Calculated properties

the gas-phase dissociation Se(NH2)(OtBu)⁺ → Se(OtBu) + NH2⁺ | ωB97M-V//ωB97X-D3(BJ) (remark: not checked against measurements) | dissociation energy at 0 K 5.85 eV
zirconium nitride (Fm-3m, cubic), uniaxial strain ε_zz, z ⊥ (111), ε_xx = ε_yy = ε_xy = 0 | r²SCAN (remark: past the first instability in r2SCAN) | strain energy (at 36% tensile strain) 1378.2 meV/atom | strain energy (at 39% tensile strain) 1565.4 meV/atom | strain energy (at 42% tensile strain) 1757.2 meV/atom | strain energy (at 45% tensile strain) 1951.7 meV/atom | strain energy (at 48% tensile strain) 2146.6 meV/atom | strain energy (at 51% tensile strain) 2339.5 meV/atom
zinc-blende GaSb (F-43m), Ga on Sb's site, net spin 0 μB at charge 0 and 1 μB at charge -1 | HSE (remark: the spin is unsure; depends on the cell's size; such values missed their lab check) | relaxation energy (charge 0, from the geometry of charge -1) 0.02 eV | Huang Rhys factor (charge 0, from the geometry of charge -1) 1.7 | effective phonon energy (charge 0, along the 0/-1 configuration coordinate) 11 meV | relaxation energy (charge -1, from the geometry of charge 0) 0.03 eV | Huang Rhys factor (charge -1, from the geometry of charge 0) 2.1 | effective phonon energy (charge -1, along the 0/-1 configuration coordinate) 11 meV
free-standing 4-cation-layer film of hexagonal P-3m1 La2O3 with (0001) faces, 2×2 slab with HF adsorbed on both sides, 5 per 53 Å² on each, indexed to a 3.9 × 3.9 × 6.1 Å cell | r2SCAN+rVV10 (remark: not checked against measurements; the film left that phase as it relaxed, and what it became depends on the search; the phase may yet survive in DFT; sensitive to the arrangement of H; the k-mesh can miss a band edge) | ionisation energy (mean of both faces) 5.63 eV | electron affinity (mean of both faces) 1.17 eV | calculated band gap (counting any surface states) 4.5 eV
MoF5···CH3CH(CH3)OH reactant complex on the gas-phase protonolysis pathway to Mo(CH3CH(CH3)O)F4 + HF, in the doublet electronic state | PW6B95-D3(BJ)//ωB97X-D3(BJ) (remark: not checked against measurements) | enthalpy at 298 K relative to the separated reactants -105.6 kJ/mol
O vacancy near the interface of HfO2/SiO2 on Si(001) (model 2), 0.5 Å into the Si from interface 1, the upper (001) face of Si against SiO2, total charge 0, reaction: Si-Si + H2O → Si-OH + H-Si | RPBE (remark: one path at one site in one model; not checked against measurements) | forward barrier 1.56 eV | reverse barrier 1.43 eV | reaction energy (final less initial state) 0.13 eV
RuTi (Pm-3m), Ta on Ru's site, rich limits set by the pure elements or spontaneous vacancies, ignoring other compounds | r²SCAN (remark: not checked against measurements) | solution energy (Ru-rich, Ta from bulk Ta) 2.20 eV | solution energy (Ti-rich, Ta from bulk Ta) 0.51 eV
amorphous indium gallium zinc oxide with an atomic ratio of In:Ga:Zn = 2:3:1, In atom (bonded to 5 O; 3.43 Å from the defect) at interstitial H (charge -1; as a hydroxyl; nearest metals Ga at 2.5 Å, In at 2.7 Å, In at 2.8 Å, In at 3.0 Å and Ga at 3.0 Å) | HSE06 on r2SCAN geometries (remark: such values missed their lab check, which had only other elements; a learned potential made the glass; it may ionize in a larger cell; metals trap two of the electrons, and in HSE06 such forms are almost never as stable as charge +1) | quadrupole coupling C_Q of ¹¹⁵In -219 MHz
F diffusion along the Σ11 (113)[1-10] symmetric tilt grain boundary in fcc Rh | RPBE (remark: the same calculation in r2SCAN missed its lab check) | energy of the substitutional F above the most stable state of F there 0.00 eV | energy of the pair of substitutional F and a vacancy on Rh sites above the most stable state of F there 0.77 eV | energy of the interstitial F above the most stable state of F there 1.30 eV
the reaction CCHCHCHCHC* → CCHCHCHCC* + H* on Ir(100) | harmonic transition-state theory on RPBE//rev-vdW-DF2 | log10 of the forward rate constant in s⁻¹ (200 °C) 8.2 | log10 of the forward rate constant in s⁻¹ (300 °C) 9.1 | log10 of the forward rate constant in s⁻¹ (400 °C) 9.7 | log10 of the backward rate constant in s⁻¹ (300 °C, per site at unit coverages) 5.6
aqueous cleavage of the Zn-O bond of Zn(OH)(H2O)2-OIn(OH)2(H2O) (a cluster model of an oxide of In, Ga, Zn or Sn, such as IGZO or ITO) by water, hydrolytic cleavage in neat water with 3 additional explicit waters | PBE0-D3(BJ)/SMD//B3LYP-D4 (remark: this method missed its lab check; the metal has fewer neighbors than in many solids, so may react far more easily than its film; the metal may hold too few waters; ωB97M-V's barriers on metals are below measured ones; forms with a further bridge, which can be much lower, were left out) | Gibbs energy barrier at 25 °C (largest rise from the reactants or any minimum reached first) 42.1 kJ/mol | log10 of the Eyring rate per bond in s⁻¹ (25 °C, in pure water) 5.4
N vacancy near the interface of Si3N4 on the polar faces of Al0.25Ga0.75N, 5.0 Å into the amorphous Si3N4 from interface 1, the metal face, (0001), of Al0.25Ga0.75N against Si3N4, total charge +1, reaction: among the atoms of the N vacancy + H2, a step that breaks Si-N, Si-N and H-H and forms H-Si, N-Si, Si-H, Si-H and Si-N | HISS (remark: one path at one site in one model; not checked against measurements) | reaction energy (final less initial state) -3.40 eV
platinum dialuminide (Fm-3m, cubic), N interstitial migration, NH3 and H2 partial pressures of 1 bar each, dilute-solution approximation, compound formation neglected | r2SCAN+rVV10 + harmonic transition-state theory on rescaled r2SCAN geometries and vibrations (remark: not checked against measurements; the lowest interstitial has a host atom off its site, which may take a high barrier to reach; in the undisturbed crystal it would dissolve less, bind to vacancies much more strongly and perhaps move faster; beyond the dilute limit, so only a formal value) | log10 of the permeability in atoms/(m s) (800 °C) 13.5
surface reaction CH3NC(CH3)NCH2_ads → CH3NC(CH3)NCH_ads + H_ads on CoSi2(110), Co/Si termination | rev-vdW-DF2 (remark: not checked against measurements) | reaction energy (each species adsorbed separately) 0.51 eV
B-doped silica glass with B/Si = 4/15 (simulated as Si30B8O72), reaction Si-O + HCl → Si-Cl + H-O of one molecule with one Si-O bond, attack on the Si of one SiO4 unit, at a 1.63 Å bond selected for a low-lying product, leaving O attached to 1 B and 1 Si at an angle of 137° | transition-state theory on r2SCAN+rVV10 (remark: not checked against measurements; the glass is a bond-switching model; rough, as the saddle's unstable mode wasn't resolved; no tunnelling or back reaction) | log10 of the prefactor in s⁻¹ (including the zero-point term, 25 °C) 12.9 | log10 of the rate constant in s⁻¹ (once the molecule is beside the bond, 400 °C) 8.8 | log10 of the rate per bond in s⁻¹ (in equilibrium with the gas at 1 bar, 400 °C) -3.4 | log10 of the prefactor in s⁻¹ (including the zero-point term, 400 °C) 12.5 | log10 of the rate constant in s⁻¹ (once the molecule is beside the bond, 900 °C) 10.2 | log10 of the rate per bond in s⁻¹ (in equilibrium with the gas at 1 bar, 900 °C) 0.3
molybdenum disilicide (I4/mmm, tetragonal), Zr substitutional on Si, chemical potentials bounded by the elemental phases or spontaneous vacancy formation, competing compounds not considered | r²SCAN (remark: not checked against measurements; may not be converged with the cell's size) | solution energy (Mo-rich, Zr from bulk Zr) 1.30 eV | solution energy (Si-rich, Zr from bulk Zr) 2.01 eV
hydroxylated wurtzite ZnO(0001), with 5.6 bridging OH per nm², surface Zn atom (bonded to 3 O; 1.5 Å below the adsorbate-free surface's top heavy atom) beside intact adsorbed Si2H6, coverage 0.92 per nm² | r2SCAN ΔSCF on r2SCAN+rVV10 geometries (remark: its lab check passed, but had no case like this; the slab has an unscreened polarization field; the slab's own field lowers the top's lines by roughly 0.2 eV against the substrate's; at best metastable, as a reacted form is lower; a bond of the surface opens) | core-level Zn 2p3/2 binding-energy shift (relative to the substrate's own line) 0.49 eV | initial-state part of the Zn 2p3/2 shift (relative to the substrate's own line) 0.61 eV
(111)-oriented germanium in which every top surface atom carries one H atom, etch step (*Ge)GeH(OH)2 + HF(g) → *GeH + GeHF(OH)2(g) (HF breaking the last Ge-Ge back bond), computational cell spanning 1.25 nm² in the surface plane | r2SCAN+rVV10 (remark: its k-points omit Γ, so the gap may be too wide) | highest occupied level of the slab (before the step, relative to vacuum) -4.74 eV | lowest unoccupied level of the slab (before the step, relative to vacuum) -3.25 eV | highest occupied level of the slab (after the step, with any gaseous product gone, relative to vacuum) -4.69 eV
Be/Hf co-substituted wurtzite AlN with cation-site fractions of 12.5% Be and 12.5% Hf, zero stress, single Al36Be6Hf6N48 SQS, homogeneous polarization switching via the nonpolar h-BN-like phase | HSE06 on r2SCAN+rVV10 geometries | calculated band gap (at the transition state) 2.6 eV
single P atom on a freestanding 1H-WS2 monolayer with one S vacancy in the top surface | rev-vdW-DF2 on r2SCAN+rVV10 geometries (remark: r2SCAN+rVV10 missed the one such barrier measured; bonds of the sheet break open; new bonds form within the sheet; a lower path may be missing; partly strain, at r2SCAN+rVV10's lattice constant) | energy relative to the free atom (at the transition state for passing through) 1.95 eV | energy relative to an adatom on the pristine sheet (at the transition state for passing through) 2.71 eV
clean MgO(100) surface, surface O atom (bonded to H and 5 Mg; donating 2 H bonds to O; level with the adsorbate-free surface's top heavy atom) beside reacted hexafluoroacetylacetone (enol) (split into C5HF6O2 (on Mg) and H (on O)), coverage = 0.71/nm2 | HSE06 ΔSCF on r2SCAN+rVV10 geometries (remark: its lab check passed, but had no case like this; other products may be lower) | core-level O 1s binding energy (from the vacuum level of the adsorbate-free surface, calibrated to one measured line) 536.25 eV | core-level O 1s binding-energy shift (relative to the substrate's own line) 2.55 eV
Sn at the coincidence interface of Ir(111) with Ti-terminated TiN(111), one solute atom per 1.02 nm², matched at 16:13 surface cells, rotated by 13.9°, TiN strained by 0.8% and 0.8% | r²SCAN (remark: not checked against measurements; an idealized interface, with no sites tried inside the TiN; the conductor would break within itself first) | free-surface segregation energy from a substitutional site in bulk Ir (negative if bound) (solute on the TiN fracture surface) -1.51 eV
gallium nitride, Ca–P defect pair (Ca_Ga–P_N), spin-polarized, total moment 1 μB at charge state +2 and 0 μB at charge state +1, not the lowest-energy structure but a metastable one at charge state +2 | HSE (remark: it has rearranged away from the named sites; one charge is never the lowest (negative U); such values missed their lab check) | emission width at 0 K (electron capture at charge +2) 0.45 eV
a free-standing (110) film of 6 cation layers cut from rutile (P42/mnm) TiO2, 2×1 cell, bare, doped with 1 Al for Ti and 1 F for O per 38 Å² cell, dopants in the middle layers | r2SCAN on r2SCAN+rVV10 geometries (remark: not checked against measurements) | solution energy (taking up corundum and HF and giving off rutile TiO2 and H2O) -0.437 eV per Al | magnitude of the change on doping in the vacuum-level step 0.20 eV
short-circuited TiN(111)/Hf0.5Zr0.5O2(001)/TiN(111) capacitor with a polar Pca2_1 film and Ti-terminated electrodes, 8 cation planes thick, ordered alloy, rock-salt TiN strained to fit the film, single domain, polarization counted from cubic fluorite, with Si in place of all the outermost cations at its top interface, at the bottom electrode | spin-polarized r2SCAN+rVV10 on geometries relaxed without spin (remark: the same calculation in r2SCAN+rVV10 missed its lab check; an interface reacted; includes any change in the interface's bonding) | change in the electron barrier on polarization switching (pointing away from the electrode minus toward it) 0.48 eV
titanium monosilicide (Pnma, orthorhombic), atomic site-swapping disorder, LRO parameter η = 0.90 (η = 1 perfectly ordered, η = 0 random), spins initialized parallel | r2SCAN on PBEsol geometries (remark: this functional tends to overestimate metals' moments; relaxed without spin) | mean size of an atom's magnetic moment 0.02 μB | largest size of an atom's magnetic moment 0.74 μB
gallium phosphide, Cu substitutional on Ga, M_tot = 2 μ_B at q = 0, M_tot = 1 μ_B at q = -1 | r²SCAN (remark: such barriers missed their lab check, and real ones can be far lower) | Marcus capture barrier (hole capture at charge -1) 0.12 eV
dissociation of adsorbed Si2H6 into adsorbed SiH3SiH2 and H on CH2CHCH2-precovered Ni/Si-terminated NiSi(111) (1.7 CH2CHCH2/nm²), 1.16 nm² of surface per periodic cell | harmonic transition-state theory on rev-vdW-DF2 (remark: this method missed its lab check on clean surfaces' barriers) | log10 of the backward rate constant in s⁻¹ (300 °C, per site at unit coverages) 2.0 | log10 of the reaction probability per collision from the gas (300 °C, if the layer doesn't block it) -0.3
gaseous IrCp(PMe3), name: (cyclopentadienyl)(trimethylphosphine)iridium | G0W0@ωB97X-D3(BJ)//ωB97X-D3(BJ) (remark: not checked against measurements) | binding energy of occupied level 7 (counted from the highest, with levels of like energy grouped) 8.1 eV | binding energy of occupied level 8 (counted from the highest, with levels of like energy grouped) 8.9 eV | binding energy of occupied level 9 (counted from the highest, with levels of like energy grouped) 9.3 eV | binding energy of occupied level 10 (counted from the highest, with levels of like energy grouped) 10.1 eV | binding energy of occupied level 11 (counted from the highest, with levels of like energy grouped) 10.6 eV | binding energy of occupied level 12 (counted from the highest, with levels of like energy grouped) 11.1 eV
a single Au adatom on bare monoclinic ZrO2(-111) | transition-state theory on PBEsol with r2SCAN+rVV10's prefactor (remark: the same calculation in r2SCAN+rVV10 missed its lab check on barriers) | rate per path of hopping in the second easiest direction (25 °C) 71000 s⁻¹ | rate per path of hopping in the second easiest direction (100 °C) 2.3e+06 s⁻¹ | rate per path of hopping in the second easiest direction (250 °C) 1.2e+08 s⁻¹ | rate per path of hopping in the second easiest direction (400 °C) 1.1e+09 s⁻¹
Mo(110) with no preadsorbed species, band of the in-plane vibration of H bonded to three Mo (mixed with the up-and-down vibration of H bonded to three Mo; the higher in wavenumber of 2 such; one mode per cell) at the reacting site after the step aniline → NHPh* + H* (aniline dissociates at a bond to H), cell covering 1.1 square nanometres | rev-vdW-DF2 (remark: not checked against measurements; the product may have lower forms) | infrared intensity (per cell, field normal to the surface) 0.0 km/mol
amorphous In-Ga-Zn oxide (In:Ga:Zn = 4:1:1), O atom (neighbours In at 2.17 Å (which has 6 O), In at 2.19 Å (6 O), In at 2.35 Å (6 O), In at 2.40 Å (5 O); 3.86 Å from the defect) at an O vacancy (charge 0; the missing O was bonded to 4 In; nearest metals In at 1.8 Å, In at 2.0 Å, In at 2.4 Å, In at 2.7 Å and In at 3.6 Å) | r2SCAN with a full core hole (remark: such values missed their lab check; a learned potential made the glass; it may ionize in a larger cell) | shift of the onset of the O K-edge absorption (relative to the same atom without the defect) 0.06 eV | shift of the centroid of the O K-edge absorption (relative to the same atom without the defect) -0.27 eV